DFT results

Ti$_3$Fe$_2$Ag [P4/mmm] was studied in DFT (r2SCAN), where its electric field gradient (EFG) V$_{zz}$ at iron nuclei equals 0.31 ×10²¹ V/m², its electric field gradient asymmetry η at the iron nucleus equals 0.00, its electric field gradient (EFG) V$_{zz}$ at silver nuclei equals -3.97 ×10²¹ V/m² and its electric field gradient asymmetry η at the silver nucleus equals 0.00. Within r2SCAN+rVV10, ScTaS4 [P2/m] is found to have an elastic stiffness constant C$_{46}$ of -3.2 GPa. Within DFT (r2SCAN), BaPtP2 [P2/m] is found to have a real permittivity ε′ at 633 nm of 6.3 and a dielectric loss factor ε″ at 633 nm wavelength of 18. HfRuSi [P$\bar{6}$2m] was studied in DFT (r2SCAN), where its elastic stiffness constant C$_{11}$ equals 371 GPa, its elastic stiffness constant C$_{12}$ equals 129 GPa, its elastic stiffness constant C$_{13}$ equals 156 GPa, its elastic stiffness constant C$_{33}$ equals 303 GPa and its elastic stiffness constant C$_{44}$ equals 135 GPa. Within DFT (r2SCAN), Sr$_3$Cu$_4$Zn$_7$ [C2/m] is found to have a Sr 4d partial density of states at the Fermi level per eV per Sr atom of 0.82, a Cu 3d partial density of states at the Fermi level per eV per Cu atom of 0.095 and a Zn 3d partial density of states at the Fermi level per eV per Zn atom of 0.008. BaCaAgZn [F-43m] was studied in DFT (r2SCAN), where its ΔH$_f$ equals -0.17 eV/atom. Within hybrid DFT (HSE06), Ni$_9$SnSi$_2$ [P4/mmm] is found to have a largest absolute integrated magnetization in any Ni atomic sphere of 0.35 μ_B. CrTiSnO6 [P42nm] was studied in r2SCAN+U, where its average Bader volume per Cr atom equals 6.8 Å³, its average Bader volume per Ti atom equals 6.8 Å³, its average Bader volume per Sn atom equals 9.7 Å³ and its average Bader volume per O atom equals 12.1 Å³.